{"formula": "Ca4SnP", "sg": "P4/mmm", "xc": "HSE06", "mean density of states in a window of roughly ±0.4 eV centred on EF [states/eV per atom]": 0.322}
{"formula": "Fe4MnB2P", "sg": "Fmmm, #69", "case": "Cr at the Mn position, 1 out of 4", "xc": "PBEsol", "mean density of states in a window of roughly ±0.4 eV centred on EF [states/eV per atom]": 0.906, "spin polarization around the Fermi energy [%]": -17.61, "total spin moment ms of the cell [μB]": 29.2, "largest single-site spin moment (m_max) [μB]": 1.938}
{"formula": "Au3La2", "sg": "I4/mmm, #139", "case": "In at the Au position (next to 6 Au and 8 La), 1 out of 15", "xc": "HSE06", "mean density of states in a window of roughly ±0.4 eV centred on EF [states/eV per atom]": 0.482}
{"formula": "tetragonal Nb4N3", "case": "Cl at the N position (site 1 of 2), 1 out of 15", "xc": "r2SCAN", "mean density of states in a window of roughly ±0.4 eV centred on EF [states/eV per atom]": 0.387}
{"formula": "Hf2C", "sg": "P-3m1", "xc": "vdW-DF2", "mean density of states in a window of roughly ±0.4 eV centred on EF [states/eV per atom]": 0.783}
{"formula": "SnAg4Ba2Ge3", "sg": "P-4m2, #115", "xc": "r2SCAN", "mean density of states in a window of roughly ±0.4 eV centred on EF [states/eV per atom]": 0.468}
{"formula": "La2Au3Al4Ge", "sg": "P-4m2", "case": "neutral Ge interstitial, 30-atom cell", "xc": "r2SCAN+D3(BJ)+SOC", "mean density of states in a window of roughly ±0.4 eV centred on EF [states/eV per atom]": 0.294}
{"formula": "ZrHfAsP", "sg": "R3m, #160", "case": "neutral N in an interstitial position, 28-atom supercell", "xc": "r2SCAN", "mean density of states in a window of roughly ±0.4 eV centred on EF [states/eV per atom]": 0.211}
{"formula": "ZnCu4Ca2Ge3", "sg": "P-4m2, #115", "xc": "vdW-DF-cx", "mean density of states in a window of roughly ±0.4 eV centred on EF [states/eV per atom]": 0.403}
{"formula": "Pd2Sn4Sb", "sg": "R-3m", "case": "neutral Sb-on-Pd antisite, 28-atom cell", "xc": "LAK", "mean density of states in a window of roughly ±0.4 eV centred on EF [states/eV per atom]": 0.387}
{"formula": "Ni9Mn2Sb", "sg": "P4/mmm, #123", "xc": "GAM", "mean density of states in a window of roughly ±0.4 eV centred on EF [states/eV per atom]": 0.831, "spin polarization around the Fermi energy [%]": -31.57, "largest single-site spin moment (m_max) [μB]": 3.558}
{"formula": "ordered Mg0.5Zn0.5Zr2", "sg": "P4/mmm, #123", "case": "Sc at the Zr position (next to 4 Mg and 8 Zr), 1 out of 16", "xc": "PBEsol", "mean density of states in a window of roughly ±0.4 eV centred on EF [states/eV per atom]": 0.937}